Relaxed structures from a DFT study of Sn at the coincidence interface of Ru(0001) with N-terminated WC-type TaN(0001)

They can include metastable forms and reference structures, such as a clean host or a free molecule. Learned potentials proposed many of the starting structures, and made any amorphous part.

A periodic cell (N52Ru95SnTa39), relaxed in r2SCAN with the first 42 atoms held:
187
Lattice="10.8172 0 0 -5.4086 9.368 0 -5.4086 3.1227 22.3276" pbc="T T T"
Ta 5.382 3.135 19.034
Ta -2.513 3.827 19.01
Ta 0.411 4.533 19.034
Ta 3.305 5.283 19.022
Ta -4.585 6.02 19.01
Ta -1.65 6.718 19.01
Ta 1.244 7.453 19.029
Ta -6.669 8.159 19.029
Ta -3.723 8.896 19.034
Ta -0.824 9.621 19.022
Ta -8.732 10.321 19.029
Ta -5.82 11.028 19.022
Ta -2.916 11.767 19.061
N -2.916 5.522 20.111
N -0.888 3.342 20.158
N -5.817 4.856 20.158
N -0.02 6.228 20.165
N -4.975 7.676 20.165
N -2.042 8.367 20.158
N -9.161 12.029 20.165
N 2.049 4.13 20.273
N 2.893 6.957 20.268
N 0.831 9.142 20.268
N -7.063 9.834 20.268
N -4.194 10.517 20.273
N -1.194 11.285 20.273
Ru 2.553 5.537 21.945
Ru -0.228 10.146 21.945
Ru -5.663 10.25 21.945
Ru 3.923 3.107 22.012
Ru 1.165 3.283 22.012
Ru -6.988 7.843 22.005
Ru 1.131 7.888 22.005
Ru -8.298 10.202 22.005
Ru -3.017 10.175 22.012
Ru -4.207 3.129 22.051
Ru -1.509 3.239 22.06
Ru -5.596 5.445 22.06
Ru -2.916 5.522 22.095
Ru -0.198 5.599 22.051
Ru -4.342 7.836 22.051
Ru -1.642 7.881 22.06
Ru -1.562 3.183 1.748
Ru -2.919 5.524 1.73
Ru 5.192 5.519 1.75
Ru -1.571 7.867 1.746
Ru 1.135 7.879 1.747
Ru 3.83 7.855 1.746
Ru -0.223 0.832 1.785
Ru 2.482 0.84 1.798
Ru 5.204 0.836 1.783
Ru 7.911 0.832 1.759
Ru 1.141 3.187 1.799
Ru 3.845 3.175 1.799
Ru 6.568 3.171 1.755
Ru -0.217 5.547 1.757
Ru 2.486 5.535 1.788
Ru -4.291 7.849 1.752
Ru -0.213 2.4 3.902
Ru 2.484 2.403 3.926
Ru 5.189 2.402 3.905
Ru 7.904 2.397 3.878
Ru -1.567 4.748 3.86
Ru 1.132 4.742 3.902
Ru 3.829 4.737 3.901
Ru 6.539 4.74 3.857
Ru -2.928 7.088 3.858
Ru -0.222 7.093 3.875
Ru 2.478 7.087 3.907
Ru 5.183 7.076 3.873
Ru -4.273 9.426 3.895
Ru -1.578 9.434 3.895
Ru 1.135 9.434 3.9
Ru 3.84 9.418 3.901
Ru -0.219 0.846 6.035
Ru 5.169 0.849 6.032
Ru -1.563 3.194 6.017
Ru 6.529 3.191 6.019
Ru -2.931 5.528 6.011
Ru -0.227 5.537 6.033
Ru 5.184 5.522 6.03
Ru 3.828 7.849 6.024
Ru -4.288 7.861 6.027
Ru -1.581 7.866 6.029
Ru 1.127 7.858 6.026
Ru 2.482 10.207 6.042
Ru 1.12 3.189 6.066
Ru 3.842 3.179 6.065
Ru 2.477 5.537 6.064
Ru -2.937 10.202 6.056
Ru 7.882 2.435 8.084
Ru 6.532 4.741 8.131
Ru -1.584 4.757 8.123
Ru -2.94 7.085 8.133
Ru 5.174 7.08 8.143
Ru 1.091 9.401 8.1
Ru 3.859 9.411 8.11
Ru -0.24 2.389 8.189
Ru 2.471 2.401 8.184
Ru 5.205 2.384 8.198
Ru 3.822 4.748 8.181
Ru 1.127 4.758 8.185
Ru -0.216 7.096 8.156
Ru 2.468 7.101 8.206
Ru -4.31 9.432 8.185
Ru -1.582 9.431 8.172
Ru 3.85 3.12 10.205
Ru 1.166 3.247 10.222
Ru -1.474 3.301 10.233
Ru 5.19 5.429 10.212
Ru -2.931 5.521 10.18
Ru -0.237 5.608 10.208
Ru -4.362 7.82 10.21
Ru -1.67 7.904 10.213
Ru -3.027 10.216 10.215
Ru 6.579 3.155 10.269
Ru 2.505 5.482 10.33
Ru 3.856 7.744 10.3
Ru 1.055 7.867 10.321
Sn 2.485 10.198 10.264
Ru -0.38 10.207 10.375
Ru -5.589 10.263 10.364
N 4.21 1.908 12.026
N 2.066 4.102 12.013
N 2.938 6.946 12.001
N 0.841 9.14 12.015
N -4.15 10.531 12.026
N 7.055 2.616 12.146
N -0.865 3.353 12.128
N 5.021 4.855 12.127
N -0.005 6.191 12.108
N -4.941 7.694 12.116
N -2.037 8.364 12.128
N -7.031 9.857 12.066
N -2.897 5.519 12.158
Ta 2.51 2.4 13.224
Ta 1.26 7.446 13.248
Ta 5.399 3.131 13.268
Ta -2.508 3.823 13.264
Ta 0.433 4.536 13.264
Ta 3.321 5.279 13.251
Ta -4.564 6.014 13.267
Ta -1.633 6.719 13.265
Ta -6.648 8.164 13.257
Ta -3.72 8.898 13.265
Ta -0.811 9.608 13.267
Ta 2.09 10.313 13.313
Ta -5.804 11.037 13.282
N 2.084 4.071 14.73
N 4.986 4.808 14.749
N 0.014 6.238 14.741
N 2.912 6.959 14.719
N -4.987 7.689 14.745
N 0.84 9.119 14.736
N -7.057 9.837 14.742
N -4.141 10.565 14.735
N -1.246 11.294 14.73
N -3.746 2.636 14.76
N -0.824 3.341 14.75
N -2.907 5.518 14.758
N -2.059 8.41 14.75
Ta 2.501 2.398 16.145
Ta 5.405 3.122 16.148
Ta -2.494 3.835 16.143
Ta 0.421 4.552 16.144
Ta 3.326 5.279 16.14
Ta -4.577 6.004 16.141
Ta -1.655 6.722 16.14
Ta 1.252 7.44 16.142
Ta -6.653 8.161 16.145
Ta -3.734 8.887 16.146
Ta -0.827 9.608 16.146
Ta 2.084 10.323 16.155
Ta -5.816 11.04 16.15
N -3.747 2.636 17.544
N -0.827 3.342 17.54
N 4.975 4.807 17.538
N -2.911 5.521 17.523
N 0.007 6.24 17.541
N -4.994 7.687 17.541
N -2.065 8.414 17.538
N 2.075 4.07 17.561
N 2.903 6.961 17.559
N 0.837 9.129 17.562
N -7.066 9.834 17.563
N -4.146 10.564 17.564
N -1.253 11.296 17.562

A periodic cell (N52Ru95SnTa39), relaxed in r2SCAN with the first 42 atoms held:
187
Lattice="10.8172 0 0 -5.4086 9.368 0 -5.4086 3.1227 22.3276" pbc="T T T"
Ta 5.382 3.135 19.034
Ta -2.513 3.827 19.01
Ta 0.411 4.533 19.034
Ta 3.305 5.283 19.022
Ta -4.585 6.02 19.01
Ta -1.65 6.718 19.01
Ta 1.244 7.453 19.029
Ta -6.669 8.159 19.029
Ta -3.723 8.896 19.034
Ta -0.824 9.621 19.022
Ta -8.732 10.321 19.029
Ta -5.82 11.028 19.022
Ta -2.916 11.767 19.061
N -2.916 5.522 20.111
N -0.888 3.342 20.158
N -5.817 4.856 20.158
N -0.02 6.228 20.165
N -4.975 7.676 20.165
N -2.042 8.367 20.158
N -9.161 12.029 20.165
N 2.049 4.13 20.273
N 2.893 6.957 20.268
N 0.831 9.142 20.268
N -7.063 9.834 20.268
N -4.194 10.517 20.273
N -1.194 11.285 20.273
Ru 2.553 5.537 21.945
Ru -0.228 10.146 21.945
Ru -5.663 10.25 21.945
Ru 3.923 3.107 22.012
Ru 1.165 3.283 22.012
Ru -6.988 7.843 22.005
Ru 1.131 7.888 22.005
Ru -8.298 10.202 22.005
Ru -3.017 10.175 22.012
Ru -4.207 3.129 22.051
Ru -1.509 3.239 22.06
Ru -5.596 5.445 22.06
Ru -2.916 5.522 22.095
Ru -0.198 5.599 22.051
Ru -4.342 7.836 22.051
Ru -1.642 7.881 22.06
Ru -2.911 5.521 1.735
Ru -1.562 7.864 1.749
Ru 1.143 7.876 1.745
Ru 3.837 7.852 1.745
Ru -0.216 0.827 1.783
Ru 2.489 0.836 1.804
Ru 5.213 0.834 1.783
Ru 7.919 0.83 1.75
Ru -1.555 3.179 1.752
Ru 1.145 3.184 1.796
Ru 3.852 3.172 1.795
Ru 6.576 3.167 1.758
Ru -0.212 5.544 1.757
Ru 2.494 5.531 1.784
Ru 5.203 5.515 1.75
Ru -4.283 7.846 1.753
Ru -0.197 2.391 3.905
Ru 2.502 2.393 3.92
Ru 5.205 2.396 3.907
Ru 7.92 2.389 3.879
Ru -1.551 4.735 3.863
Ru 1.149 4.738 3.896
Ru 3.849 4.732 3.892
Ru 6.558 4.732 3.862
Ru -2.911 7.082 3.87
Ru -0.202 7.086 3.876
Ru 2.493 7.08 3.896
Ru 5.193 7.069 3.875
Ru -4.258 9.415 3.901
Ru -1.557 9.428 3.899
Ru 1.158 9.424 3.898
Ru 3.853 9.412 3.898
Ru -1.546 3.172 6.042
Ru 1.132 3.188 6.041
Ru 3.875 3.178 6.04
Ru 6.568 3.171 6.04
Ru -2.904 5.52 6.02
Ru -0.203 5.521 6.034
Ru 2.504 5.524 6.05
Ru 5.213 5.511 6.032
Ru -4.261 7.831 6.024
Ru -1.55 7.841 6.02
Ru 1.156 7.86 6.032
Ru 3.852 7.855 6.035
Ru -5.623 10.204 6.033
Ru -0.173 10.206 6.031
Ru 2.509 10.195 6.044
Ru -2.907 10.194 6.068
Ru 2.513 2.424 8.114
Ru -1.55 4.735 8.137
Ru 6.57 4.729 8.137
Ru -2.898 7.075 8.14
Ru -0.185 7.078 8.147
Ru 5.2 7.064 8.146
Ru -4.301 9.391 8.126
Ru -1.505 9.402 8.104
Ru -0.184 2.376 8.184
Ru 5.215 2.378 8.181
Ru 7.924 2.384 8.154
Ru 3.855 4.732 8.173
Ru 1.165 4.751 8.175
Ru 2.507 7.077 8.19
Ru 1.163 9.411 8.185
Ru 3.867 9.417 8.19
Ru 3.929 3.096 10.248
Ru 6.64 3.12 10.214
Ru -1.458 3.228 10.22
Ru 1.176 3.291 10.233
Ru 5.22 5.408 10.212
Ru -2.905 5.519 10.187
Ru -0.199 5.6 10.203
Ru -4.355 7.738 10.22
Ru -1.617 7.846 10.247
Ru 2.542 5.465 10.335
Ru 3.875 7.802 10.273
Ru 1.102 7.877 10.285
Ru -5.659 10.246 10.35
Sn -2.938 10.171 10.264
Ru -0.137 10.186 10.307
Ru 2.564 10.214 10.258
N 2.039 4.104 12.03
N 2.896 6.952 11.968
N 0.796 9.135 11.996
N -7.085 9.857 12.004
N 4.147 1.957 12.063
N 7.01 2.679 12.123
N -0.891 3.351 12.133
N 4.997 4.866 12.127
N -0.019 6.192 12.111
N -4.941 7.716 12.131
N -2.086 8.389 12.144
N -4.173 10.531 12.084
N -2.919 5.531 12.164
Ta 1.24 7.454 13.237
Ta -6.677 8.171 13.238
Ta 2.064 10.322 13.239
Ta 2.482 2.418 13.276
Ta 5.368 3.14 13.272
Ta -2.525 3.834 13.258
Ta 0.407 4.541 13.27
Ta 3.299 5.293 13.252
Ta -4.592 6.03 13.266
Ta -1.652 6.73 13.262
Ta -3.749 8.9 13.322
Ta -0.835 9.625 13.263
Ta -5.831 11.033 13.268
N -3.762 2.64 14.743
N -0.845 3.345 14.75
N 2.064 4.086 14.74
N -0.002 6.247 14.741
N 2.895 6.97 14.711
N 0.83 9.134 14.717
N -7.085 9.843 14.718
N -1.263 11.301 14.749
N 4.966 4.816 14.75
N -2.92 5.527 14.756
N -5.01 7.691 14.753
N -2.071 8.417 14.762
N -4.169 10.574 14.761
Ta 5.394 3.127 16.149
Ta -2.507 3.839 16.139
Ta 0.407 4.56 16.147
Ta 3.313 5.287 16.142
Ta -4.589 6.009 16.142
Ta -1.667 6.728 16.142
Ta 1.24 7.449 16.136
Ta -6.669 8.167 16.138
Ta -0.835 9.614 16.145
Ta 2.072 10.329 16.137
Ta -5.833 11.045 16.148
Ta 2.487 2.406 16.159
Ta -3.748 8.891 16.16
N -3.753 2.637 17.54
N -0.837 3.345 17.539
N 4.967 4.811 17.538
N -2.919 5.524 17.522
N 0 6.246 17.54
N -5.005 7.689 17.543
N -2.07 8.417 17.541
N 2.067 4.076 17.565
N 2.895 6.967 17.557
N 0.832 9.134 17.557
N -7.078 9.838 17.558
N -4.157 10.568 17.569
N -1.258 11.299 17.565

A periodic cell (N52Ru95SnTa39), relaxed in r2SCAN with the first 42 atoms held:
187
Lattice="10.8172 0 0 -5.4086 9.368 0 -5.4086 3.1227 22.3276" pbc="T T T"
Ta 5.382 3.135 19.034
Ta -2.513 3.827 19.01
Ta 0.411 4.533 19.034
Ta 3.305 5.283 19.022
Ta -4.585 6.02 19.01
Ta -1.65 6.718 19.01
Ta 1.244 7.453 19.029
Ta -6.669 8.159 19.029
Ta -3.723 8.896 19.034
Ta -0.824 9.621 19.022
Ta -8.732 10.321 19.029
Ta -5.82 11.028 19.022
Ta -2.916 11.767 19.061
N -2.916 5.522 20.111
N -0.888 3.342 20.158
N -5.817 4.856 20.158
N -0.02 6.228 20.165
N -4.975 7.676 20.165
N -2.042 8.367 20.158
N -9.161 12.029 20.165
N 2.049 4.13 20.273
N 2.893 6.957 20.268
N 0.831 9.142 20.268
N -7.063 9.834 20.268
N -4.194 10.517 20.273
N -1.194 11.285 20.273
Ru 2.553 5.537 21.945
Ru -0.228 10.146 21.945
Ru -5.663 10.25 21.945
Ru 3.923 3.107 22.012
Ru 1.165 3.283 22.012
Ru -6.988 7.843 22.005
Ru 1.131 7.888 22.005
Ru -8.298 10.202 22.005
Ru -3.017 10.175 22.012
Ru -4.207 3.129 22.051
Ru -1.509 3.239 22.06
Ru -5.596 5.445 22.06
Ru -2.916 5.522 22.095
Ru -0.198 5.599 22.051
Ru -4.342 7.836 22.051
Ru -1.642 7.881 22.06
Ru 7.914 0.831 1.745
Ru -1.561 3.181 1.748
Ru -2.915 5.52 1.731
Ru 5.196 5.516 1.747
Ru -1.566 7.864 1.749
Ru 1.138 7.878 1.75
Ru 3.833 7.852 1.748
Ru -0.219 0.828 1.783
Ru 2.485 0.836 1.794
Ru 5.209 0.832 1.783
Ru 1.144 3.186 1.797
Ru 3.846 3.174 1.794
Ru 6.571 3.168 1.765
Ru -0.215 5.545 1.758
Ru 2.49 5.531 1.788
Ru -4.289 7.847 1.752
Ru -0.202 2.392 3.893
Ru 2.487 2.394 3.92
Ru 5.195 2.397 3.897
Ru 7.912 2.39 3.882
Ru -1.56 4.738 3.869
Ru 1.139 4.738 3.898
Ru 3.837 4.732 3.905
Ru 6.548 4.733 3.862
Ru -2.92 7.084 3.859
Ru -0.213 7.09 3.881
Ru 2.483 7.082 3.902
Ru 5.185 7.077 3.875
Ru -4.269 9.421 3.895
Ru -1.569 9.427 3.891
Ru 1.144 9.428 3.909
Ru 3.849 9.411 3.894
Ru -1.553 3.184 6.015
Ru 3.836 3.181 6.038
Ru 6.553 3.173 6.039
Ru -2.905 5.526 5.995
Ru -0.218 5.522 6.039
Ru 5.184 5.523 6.015
Ru -4.277 7.853 6.029
Ru -1.567 7.858 6.029
Ru 1.137 7.865 6.048
Ru 3.835 7.857 6.037
Ru -5.629 10.195 6.049
Ru -0.209 10.184 6.03
Ru 2.492 10.181 6.026
Ru 1.134 3.183 6.058
Ru 2.492 5.522 6.061
Ru -2.926 10.191 6.054
Ru 5.17 2.365 8.106
Ru 7.932 2.358 8.098
Ru -1.571 4.739 8.134
Ru 6.552 4.763 8.072
Ru -2.921 7.08 8.117
Ru 5.186 7.077 8.137
Ru -0.21 2.38 8.168
Ru 2.483 2.386 8.171
Ru 1.146 4.75 8.186
Ru 3.843 4.735 8.186
Ru -0.211 7.079 8.157
Ru 2.484 7.074 8.188
Ru -4.292 9.413 8.184
Ru -1.558 9.418 8.169
Ru 1.13 9.426 8.188
Ru 3.841 9.409 8.179
Ru 3.816 3.094 10.214
Ru -1.415 3.24 10.216
Ru 1.184 3.229 10.199
Ru 5.195 5.444 10.249
Ru -2.891 5.559 10.19
Ru -0.225 5.595 10.228
Ru -4.349 7.795 10.209
Ru -1.665 7.893 10.21
Ru -2.999 10.202 10.217
Sn 6.616 3.145 10.255
Ru 3.843 7.778 10.254
Ru 1.084 7.89 10.269
Ru 2.563 10.138 10.288
Ru 2.542 5.446 10.358
Ru -0.31 10.134 10.384
Ru -5.629 10.251 10.356
N 4.242 1.957 12.028
N 2.06 4.124 12.02
N 2.906 6.953 11.981
N 0.838 9.166 11.975
N -7.054 9.874 12.009
N -4.175 10.537 12.009
N -0.904 3.37 12.141
N -0.006 6.199 12.113
N -4.941 7.705 12.111
N -2.049 8.361 12.123
N 7.009 2.698 12.227
N 5.01 4.823 12.152
N -2.902 5.504 12.17
Ta 2.505 2.399 13.214
Ta 1.251 7.46 13.235
Ta -6.662 8.172 13.232
Ta -2.507 3.833 13.319
Ta 0.425 4.541 13.264
Ta 3.311 5.292 13.259
Ta -4.582 6.029 13.258
Ta -1.645 6.723 13.264
Ta -3.724 8.907 13.263
Ta -0.824 9.627 13.252
Ta 2.086 10.329 13.265
Ta -5.818 11.046 13.257
Ta 5.378 3.139 13.354
N 2.077 4.076 14.731
N 0.01 6.246 14.74
N 2.904 6.973 14.711
N -4.995 7.697 14.739
N -2.067 8.415 14.746
N 0.837 9.133 14.717
N -7.07 9.841 14.721
N -4.15 10.571 14.728
N -1.266 11.289 14.746
N -3.749 2.633 14.788
N -0.825 3.346 14.76
N 4.972 4.824 14.767
N -2.912 5.53 14.767
Ta 2.492 2.4 16.145
Ta 0.418 4.558 16.145
Ta 3.319 5.287 16.144
Ta -4.582 6.013 16.143
Ta -1.659 6.728 16.141
Ta 1.247 7.448 16.135
Ta -6.66 8.168 16.135
Ta -3.74 8.892 16.142
Ta -0.833 9.611 16.143
Ta 2.08 10.325 16.149
Ta -5.821 11.043 16.143
Ta 5.397 3.125 16.169
Ta -2.497 3.839 16.157
N -0.828 3.342 17.541
N 4.971 4.815 17.543
N -2.915 5.528 17.526
N 0.005 6.245 17.54
N -4.998 7.692 17.539
N -2.068 8.417 17.537
N -3.749 2.634 17.551
N 2.071 4.072 17.562
N 2.899 6.967 17.557
N 0.834 9.132 17.559
N -7.07 9.837 17.559
N -4.151 10.566 17.562
N -1.26 11.295 17.567

A periodic cell (N52Ru95SnTa39), relaxed in r2SCAN with the first 42 atoms held:
187
Lattice="10.8172 0 0 -5.4086 9.368 0 -5.4086 3.1227 22.3276" pbc="T T T"
Ta 5.382 3.135 19.034
Ta -2.513 3.827 19.01
Ta 0.411 4.533 19.034
Ta 3.305 5.283 19.022
Ta -4.585 6.02 19.01
Ta -1.65 6.718 19.01
Ta 1.244 7.453 19.029
Ta -6.669 8.159 19.029
Ta -3.723 8.896 19.034
Ta -0.824 9.621 19.022
Ta -8.732 10.321 19.029
Ta -5.82 11.028 19.022
Ta -2.916 11.767 19.061
N -2.916 5.522 20.111
N -0.888 3.342 20.158
N -5.817 4.856 20.158
N -0.02 6.228 20.165
N -4.975 7.676 20.165
N -2.042 8.367 20.158
N -9.161 12.029 20.165
N 2.049 4.13 20.273
N 2.893 6.957 20.268
N 0.831 9.142 20.268
N -7.063 9.834 20.268
N -4.194 10.517 20.273
N -1.194 11.285 20.273
Ru 2.553 5.537 21.945
Ru -0.228 10.146 21.945
Ru -5.663 10.25 21.945
Ru 3.923 3.107 22.012
Ru 1.165 3.283 22.012
Ru -6.988 7.843 22.005
Ru 1.131 7.888 22.005
Ru -8.298 10.202 22.005
Ru -3.017 10.175 22.012
Ru -4.207 3.129 22.051
Ru -1.509 3.239 22.06
Ru -5.596 5.445 22.06
Ru -2.916 5.522 22.095
Ru -0.198 5.599 22.051
Ru -4.342 7.836 22.051
Ru -1.642 7.881 22.06
Ru 7.917 0.834 1.748
Ru -1.557 3.184 1.747
Ru -2.914 5.525 1.731
Ru 3.835 7.855 1.744
Ru -0.218 0.832 1.782
Ru 2.49 0.839 1.797
Ru 5.21 0.837 1.788
Ru 1.146 3.188 1.794
Ru 3.851 3.175 1.795
Ru 6.575 3.172 1.752
Ru 2.492 5.536 1.783
Ru 5.199 5.52 1.759
Ru -0.213 5.551 1.756
Ru -4.284 7.849 1.754
Ru -1.565 7.869 1.751
Ru 1.142 7.88 1.75
Ru -0.199 2.4 3.891
Ru 2.495 2.4 3.919
Ru 5.202 2.403 3.905
Ru 7.917 2.397 3.876
Ru -1.551 4.747 3.856
Ru 1.141 4.744 3.894
Ru 3.843 4.74 3.898
Ru 6.555 4.741 3.864
Ru -2.914 7.089 3.872
Ru -0.207 7.099 3.881
Ru 2.489 7.088 3.909
Ru 5.192 7.081 3.882
Ru -4.261 9.431 3.895
Ru -1.559 9.436 3.899
Ru 1.149 9.435 3.9
Ru 3.853 9.424 3.894
Ru -1.554 3.19 6.029
Ru 3.86 3.169 6.041
Ru 6.561 3.171 6.015
Ru -2.894 5.534 6.001
Ru -0.208 5.54 6.031
Ru 2.487 5.543 6.038
Ru 5.205 5.53 6.041
Ru -4.253 7.872 6.017
Ru -1.562 7.869 6.045
Ru 1.15 7.875 6.048
Ru 3.837 7.878 6.021
Ru -5.62 10.211 6.043
Ru 2.501 10.207 6.033
Ru 5.21 0.847 6.06
Ru 1.142 3.194 6.053
Ru -2.913 10.206 6.057
Ru 7.918 2.398 8.133
Ru 3.817 4.738 8.108
Ru 6.59 4.729 8.077
Ru -1.544 4.754 8.123
Ru -2.923 7.086 8.15
Ru 5.19 7.131 8.1
Ru -0.204 2.401 8.178
Ru 2.497 2.409 8.177
Ru 5.211 2.404 8.195
Ru 1.152 4.769 8.172
Ru -0.198 7.102 8.156
Ru 2.505 7.09 8.189
Ru -4.274 9.44 8.164
Ru -1.546 9.437 8.182
Ru 1.153 9.439 8.187
Ru 3.856 9.433 8.168
Ru 6.677 3.09 10.218
Ru -1.492 3.251 10.219
Ru 1.202 3.276 10.212
Ru -2.861 5.535 10.201
Ru -0.2 5.623 10.211
Ru -4.289 7.888 10.244
Ru -1.649 7.904 10.223
Ru -2.998 10.213 10.198
Ru 2.573 10.246 10.247
Ru 3.834 3.042 10.261
Sn 5.229 5.475 10.257
Ru 1.107 7.9 10.267
Ru 3.824 7.884 10.301
Ru -0.228 10.212 10.332
Ru -5.591 10.252 10.336
Ru 2.477 5.521 10.352
N 4.199 1.948 12.027
N 2.055 4.11 12.024
N 2.909 6.927 11.999
N 0.809 9.128 11.985
N -7.067 9.838 11.976
N -4.177 10.544 12.019
N 7.004 2.669 12.131
N -0.889 3.345 12.122
N -0.013 6.185 12.12
N -4.933 7.638 12.131
N -2.05 8.356 12.124
N 5.013 4.881 12.227
N -2.961 5.546 12.181
Ta 2.496 2.402 13.228
Ta 1.25 7.449 13.234
Ta -6.665 8.159 13.242
Ta -3.745 8.905 13.247
Ta -0.833 9.616 13.249
Ta 2.073 10.312 13.234
Ta 5.384 3.124 13.308
Ta -2.522 3.829 13.255
Ta 0.407 4.527 13.266
Ta 3.301 5.277 13.287
Ta -1.644 6.707 13.258
Ta -5.829 11.022 13.251
Ta -4.583 6.011 13.364
N -3.757 2.629 14.749
N -0.841 3.338 14.746
N 2.065 4.065 14.738
N 0.002 6.235 14.742
N 2.898 6.964 14.721
N -2.072 8.413 14.742
N 0.832 9.126 14.711
N -7.079 9.836 14.711
N -4.161 10.561 14.729
N -1.262 11.287 14.738
N 4.969 4.8 14.794
N -2.907 5.514 14.776
N -5.006 7.703 14.757
Ta 2.488 2.395 16.147
Ta -2.5 3.83 16.143
Ta 0.41 4.551 16.145
Ta -1.662 6.723 16.141
Ta 1.242 7.443 16.136
Ta -6.666 8.165 16.14
Ta -3.745 8.889 16.143
Ta -0.835 9.607 16.138
Ta 2.075 10.322 16.135
Ta -5.829 11.038 16.138
Ta 5.395 3.117 16.16
Ta 3.314 5.278 16.154
Ta -4.585 6.005 16.165
N -3.75 2.63 17.543
N -0.834 3.338 17.537
N 4.967 4.805 17.548
N -2.911 5.519 17.527
N 0.001 6.242 17.54
N -5.001 7.693 17.546
N -2.07 8.415 17.536
N 2.066 4.068 17.564
N 2.895 6.965 17.559
N 0.833 9.131 17.556
N -7.075 9.835 17.557
N -4.155 10.564 17.561
N -1.261 11.292 17.564
